Simulation summary

We ran DFT-HSE06 on TaTiWMo₅ (#107) and found that its calculated band gap is 0.00 eV.
We ran DFT-PBEsol on Ga₄AlAs₅ (#82) (+0.5% isotropic strain within the (001) plane) and found that its lowest optical phonon at the zone centre (negative if imaginary) is 85.66 cm⁻¹.
When NaInO2 (R-3m) (-0.8% uniaxial strain along [1-100]) is calculated with MS-B86bl, the volume is 12.8 Å³/atom.
When Ca₂CPNIBr (#6) is calculated with HLE17 (remark: doubtful), the mean electron effective mass is 2.63 m_e.
We ran DFT-PBEsol on HfPdNi₂Si₄ (#6) (-2.4% strain applied along the [001] axis) and found that its lattice constant a is 5.354 Å, its lattice constant b is 3.695 Å, its lattice constant c is 5.567 Å, its density is 7.928 g/cm³, its mean distance to the nearest neighbour is 2.361 Å and its shortest distance from Pd to its first shell of neighbours is 2.480 Å.
When Pb₂ScBiO₆ (#148) (+1.5% axial strain along [0001] at fixed cross-section) is calculated with mBJ, the mean electron effective mass is 0.56 m_e.
When YHfNO₂ (#24) is calculated with DFT-r2SCAN, the volume is 13.0 Å³/atom.
We ran DFT-r2SCAN on Ti₂Si₂CrC₅ (#156) and found that its net magnetic moment is 0.20 μB/atom.